First-principles data

Q: What does r2SCAN+rVV10 give for HfO₂:(V,N) in the polar Pca2₁ phase, 6.25% cation-site V and 3.12% anion-site N (zero external stress, random alloy modelled by one Hf₃₀V₂O₆₂N₂ SQS)?
A: The average Born effective charge of V is 4.67 e, the average Born effective charge of Hf is 5.24 e, the average Born effective charge of O is -2.62 e and the average Born effective charge of N is -2.26 e.